DFT results

## 4H-silicon carbide, Cu_{Si}, polytype: 4H, site: Si (hexagonal), charge: -2, unpaired electrons: 1
DFT-HSE06 results
remark: rough, as its electronic state depends on the k-points
distance between Cu and its 2 nearest C neighbours: 2.01 Å
Cu–C bond-stretching force constant (2 nearest C neighbours): 5.8 eV/Å²
copper–carbon separation for the 3rd to 4th closest neighbouring carbon atoms: 2.02 Å
Cu–C bond-stretching force constant k (3rd–4th closest C atoms): 5.6 eV/Å²